Computed values

Crystal & System & Theory & Remark & Intrinsic coercive field from the maximum slope of the switching path, forward [MV/cm] & Ec (intrinsic, max. path slope, backward) [MV/cm] \\
\hline
polar orthorhombic (Pca21) Hf0.75Zr0.25O2 with Mg on 3.12% of the cation sites and compensating vacancies on 1.56% of the O sites & stress-free, one quasi-random Hf23Zr8MgO63 cell, uniform polarization reversal with oxygen crossing the cation planes, through Pbcm & DFT-r2SCAN & the same calculation in r2SCAN+rVV10 missed its lab check; real films switch at far lower fields & 17.1 & 17.3 \\
orthorhombic Pca2₁ ZrO₂ & 0% biaxially strained (101) film, homogeneous polarization reversal, O ions traversing the metal planes, Pbcm path & r2SCAN+rVV10 & this method missed its lab check; real films switch at far lower fields & 14.1 & 14.1 \\
polar orthorhombic (Pca21) HfO2 with Y on 6.25% of the cation sites and compensating vacancies on 1.56% of the O sites & (111) film at -1% biaxial strain, one quasi-random Hf30Y2O63 cell, uniform polarization reversal with oxygen crossing the cation planes, through Pbcm & DFT (LDA) & the same calculation in r2SCAN+rVV10 missed its lab check; real films switch at far lower fields & 19.2 & 18.3 \\
Gd-doped polar orthorhombic HfO₂ (Pca2₁) with Gd on 12.5% of cation sites and charge-compensating vacancies on 3.12% of O sites & (001) epitaxial film, biaxial strain of 0%, alloy modelled by one Hf₂₈Gd₄O₆₂ SQS, spatially uniform switching via a tetragonal structure & DFT-r2SCAN & the same calculation in r2SCAN+rVV10 missed its lab check; real films switch at far lower fields & 10.8 & 2.5 \\
polar orthorhombic HfO₂ (space group Pca2_1) with 3.12% of the cations replaced by Ca and 3.12% by W & zero stress, single Hf₃₀CaWO₆₄ SQS, homogeneous polarization switching via Pbcm, O ions crossing the cation planes & DFT (LDA) & the same calculation in r2SCAN+rVV10 missed its lab check; real films switch at far lower fields & 19.8 & 21.4 \\
polar orthorhombic HfO₂ (space group Pca2_1) with 6.25% of the cations replaced by Y and 3.12% by W & at zero stress, one Hf₂₉Y₂WO₆₄ SQS realization, spatially uniform switching, roles of polar and spacer layers exchanged & DFT-PBEsol & the same calculation in r2SCAN+rVV10 missed its lab check; another path to the same state is lower; real films switch at far lower fields & 13.2 & 14.4 \\
polar orthorhombic ZrO₂ (space group Pca2_1) with 6.25% of the cations replaced by Mg and 12.5% by Nb & zero stress, single Zr₂₆Nb₄Mg₂O₆₄ SQS, homogeneous polarization switching via Pbcm, O ions crossing the cation planes & DFT-r2SCAN & the same calculation in r2SCAN+rVV10 missed its lab check; real films switch at far lower fields & 14.3 & 16.1 \\
wurtzite AlN with Ga on 4.17% of the cation sites and Gd on 4.17% of the cation sites & stress-free, one quasi-random Al44Ga2Gd2N48 cell, uniform polarization reversal through the layered hexagonal structure & DFT (LDA) & the same calculation in r2SCAN+rVV10 missed its lab check; real films switch at far lower fields & 28.4 & 28.6 \\
wz-Al₀.₇₅Sc₀.₂₅N:Ca,Ti with 8.33% Ca and 8.33% Ti as percentages of all cation sites & σ = 0, Al₂₈Sc₁₂Ti₄Ca₄N₄₈ SQS (one configuration), homogeneous P reversal, wurtzite → h-BN-like → inverted wurtzite & DFT-PBEsol & the same calculation in r2SCAN+rVV10 missed its lab check; real films switch at far lower fields & 8.7 & 7.0 \\
polar orthorhombic (Pca21) Hf0.5Zr0.5O2 with Al on 3.12% of the cation sites, Gd on 3.12% of the cation sites and compensating vacancies on 1.56% of the O sites & stress-free, one quasi-random Hf15Zr15AlGdO63 cell, uniform polarization reversal with the polar and spacer layers swapping roles & DFT-r2SCAN & the same calculation in r2SCAN+rVV10 missed its lab check; another path to the same state is lower; real films switch at far lower fields & 12.7 & 7.6 \\
wz-AlN:Mg,Si with 8.33% Mg and 8.33% Si as percentages of all cation sites & biaxially strained (+2%) (0001) film, single Al₄₀Mg₄Si₄N₄₈ SQS, coherent polarization reversal through the layered hexagonal phase & DFT (LDA) & the same calculation in r2SCAN+rVV10 missed its lab check; real films switch at far lower fields & 26.5 & 26.5 \\
polar orthorhombic ZrO₂ (space group Pca2_1) with 6.25% of the cations replaced by Ge and 6.25% by Ti & no applied stress, one quasirandom Zr₂₈Ge₂Ti₂O₆₄ supercell, single-domain homogeneous reversal by way of the T phase (P4_2/nmc) & DFT-r2SCAN & the same calculation in r2SCAN+rVV10 missed its lab check; the polar phase is strongly distorted; real films switch at far lower fields & 10.3 & 5.3 \\
polar orthorhombic HfO₂ (space group Pca2_1) with 12.5% of the cations replaced by Sc and 6.25% by Mo & at zero stress, one Hf₂₆Sc₄Mo₂O₆₄ SQS realization, spatially uniform switching, roles of polar and spacer layers exchanged & r2SCAN+rVV10 & this method missed its lab check; another path to the same state is lower; real films switch at far lower fields & 11.5 & 13.4 \\
polar orthorhombic (Pca21) ZrO2 with La on 3.12% of the cation sites and V on 3.12% of the cation sites & stress-free, one quasi-random Zr30LaVO64 cell, uniform polarization reversal through the tetragonal structure & DFT-r2SCAN & the same calculation in r2SCAN+rVV10 missed its lab check; real films switch at far lower fields & 7.3 & 7.1 \\
Si-doped wurtzite AlN with Si on 6.25% of cation sites and charge-compensating vacancies on 2.08% of cation sites & biaxially strained (+2%) (0001) film, single Al₄₄Si₃N₄₈ SQS, coherent polarization reversal through the layered hexagonal phase & r2SCAN+rVV10 & this method missed its lab check; real films switch at far lower fields & 28.4 & 28.5 \\
Er-doped polar orthorhombic HfO₂ (Pca2₁) with Er on 6.25% of cation sites and charge-compensating vacancies on 1.56% of O sites & (001) epitaxial film, biaxial strain of -2%, alloy modelled by one Hf₃₀Er₂O₆₃ SQS, spatially uniform switching via a tetragonal structure & r2SCAN+rVV10 & this method missed its lab check; real films switch at far lower fields & 15.6 & 11.7 \\
polar orthorhombic (Pca21) Hf0.5Zr0.5O2 with Mg on 3.12% of the cation sites and W on 3.12% of the cation sites & stress-free, one quasi-random Hf15Zr15MgWO64 cell, uniform polarization reversal with the polar and spacer layers swapping roles & r2SCAN+rVV10 & this method missed its lab check; another path to the same state is lower; real films switch at far lower fields & 12.5 & 13.2 \\
polar orthorhombic (Pca21) Hf0.5Zr0.5O2 with Ce on 12.5% of the cation sites & (001) film at +2% biaxial strain, one quasi-random Hf14Zr14Ce4O64 cell, uniform polarization reversal with the polar and spacer layers swapping roles & DFT-PBEsol & the same calculation in r2SCAN+rVV10 missed its lab check; real films switch at far lower fields & 16.5 & 19.4 \\
polar orthorhombic ZrO₂ (space group Pca2_1) with 6.25% of the cations replaced by Al and 6.25% by Ta & (001) film with εxx = εyy = 0% in the film plane, one Zr₂₈Al₂Ta₂O₆₄ SQS supercell, homogeneous reversal via space group Pbcm, O atoms traversing the cation planes & DFT-r2SCAN & the same calculation in r2SCAN+rVV10 missed its lab check; real films switch at far lower fields & 15.8 & 16.8 \\
wurtzite ZnO with Li on 4.17% of the cation sites and Sc on 4.17% of the cation sites & stress-free, one quasi-random Zn44Li2Sc2O48 cell, uniform polarization reversal through the layered hexagonal structure & r2SCAN+rVV10 & this method missed its lab check; real films switch at far lower fields & 13.2 & 13.0 \\
wurtzite GaN with Li on 12.5% of the cation sites and Zr on 25% of the cation sites & stress-free, one quasi-random Ga30Zr12Li6N48 cell, uniform polarization reversal through the layered hexagonal structure & r2SCAN+rVV10 & this method missed its lab check; real films switch at far lower fields & 14.0 & 15.4 \\
Ce-substituted Pca2₁ ZrO₂, 12.5% of cation sites & Zr₂₈Ce₄O₆₄ SQS (one configuration), (001) film strained biaxially by -2%, collective polarization reversal with role reversal of polar and spacer layers & r2SCAN+rVV10 & this method missed its lab check; real films switch at far lower fields & 7.0 & 6.1 \\
wz-AlN:Ga,Gd with 8.33% Ga and 8.33% Gd as percentages of all cation sites & σ = 0, Al₄₀Ga₄Gd₄N₄₈ SQS (one configuration), homogeneous P reversal, wurtzite → h-BN-like → inverted wurtzite & DFT-r2SCAN & the same calculation in r2SCAN+rVV10 missed its lab check; real films switch at far lower fields & 33.4 & 32.7 \\
polar orthorhombic Hf₀.₅Zr₀.₅O₂ (space group Pca2_1) with 6.25% of the cations replaced by Mg and 6.25% by W & no applied stress, one quasirandom Hf₁₄Zr₁₄Mg₂W₂O₆₄ supercell, single-domain homogeneous reversal by way of the T phase (P4_2/nmc) & DFT (LDA) & the same calculation in r2SCAN+rVV10 missed its lab check; the tetragonal structure is distorted; real films switch at far lower fields & 12.8 & 12.7 \\
Y,Cl-codoped polar orthorhombic ZrO₂ (Pca2₁) with Y on 6.25% of cation sites and Cl on 3.12% of anion sites & zero stress, single Zr₃₀Y₂O₆₂Cl₂ SQS, homogeneous polarization switching via Pbcm, O ions crossing the cation planes & DFT-PBEsol & the same calculation in r2SCAN+rVV10 missed its lab check; real films switch at far lower fields & 12.7 & 12.4 \\
In-doped polar orthorhombic ZrO₂ (Pca2₁) with In on 6.25% of cation sites and charge-compensating vacancies on 1.56% of O sites & Zr₃₀In₂O₆₃ SQS (one configuration), (111) film strained biaxially by -2%, collective polarization reversal with role reversal of polar and spacer layers & DFT (LDA) & the same calculation in r2SCAN+rVV10 missed its lab check; real films switch at far lower fields & 9.9 & 7.6 \\
Y,H-codoped polar orthorhombic HfO₂ (Pca2₁) with Y on 3.12% of cation sites and H on 1.56% of anion sites & no applied stress, one quasirandom Hf₃₁YO₆₃H supercell, single-domain homogeneous reversal by way of the T phase (P4_2/nmc) & DFT (LDA) & the same calculation in r2SCAN+rVV10 missed its lab check; real films switch at far lower fields & 16.9 & 17.1 \\
Zn-doped polar orthorhombic ZrO₂ (Pca2₁) with Zn on 3.12% of cation sites and charge-compensating vacancies on 1.56% of O sites & (111) epitaxial film, biaxial strain of 0%, alloy modelled by one Zr₃₁ZnO₆₃ SQS, spatially uniform switching via a tetragonal structure & DFT-r2SCAN & the same calculation in r2SCAN+rVV10 missed its lab check; real films switch at far lower fields & 8.0 & 6.6 \\
Ti-substituted Pca2₁ Hf₀.₂₅Zr₀.₇₅O₂, 3.12% of cation sites & zero stress, single Zr₂₄Hf₇TiO₆₄ SQS, homogeneous polarization switching via Pbcm, O ions crossing the cation planes & r2SCAN+rVV10 & this method missed its lab check; real films switch at far lower fields & 13.9 & 13.8 \\
Sn-substituted Pca2₁ HfO₂, 6.25% of cation sites & (111) film with εxx = εyy = -2% in the film plane, one Hf₃₀Sn₂O₆₄ SQS supercell, homogeneous reversal via space group Pbcm, O atoms traversing the cation planes & r2SCAN+rVV10 & this method missed its lab check; real films switch at far lower fields & 16.3 & 16.2 \\
polar orthorhombic (Pca21) HfO2 with Ba on 3.12% of the cation sites and Nb on 6.25% of the cation sites & stress-free, one quasi-random Hf29Nb2BaO64 cell, uniform polarization reversal with the polar and spacer layers swapping roles & DFT (LDA) & the same calculation in r2SCAN+rVV10 missed its lab check; another path to the same state is lower; real films switch at far lower fields & 17.6 & 14.9 \\
Ti-substituted Pca2₁ HfO₂, 6.25% of cation sites & (001) film with εxx = εyy = +2% in the film plane, one Hf₃₀Ti₂O₆₄ SQS supercell, homogeneous reversal via space group Pbcm, O atoms traversing the cation planes & DFT (LDA) & the same calculation in r2SCAN+rVV10 missed its lab check; real films switch at far lower fields & 16.3 & 16.2 \\